Simulation summary

formula & case & theory & ¹⁷O A_iso [MHz] & axial component of the ¹⁷O hyperfine tensor, (A∥ − A_iso)/2 [MHz] & C_Q(¹⁷O) [MHz] & site spin magnetisation (Voronoi-cell integration) [electrons] \\
\hline
α-aluminium oxide & Y_Al-C_Al complex, charge +2, spin 1/2, about C1 symmetry, nucleus: O with 3 Al at 1.82 to 2.01 Å, with the most spin & DD-PBE0 on HSE06 geometries & -51.7 & -114 & -12.0 & 0.717 \\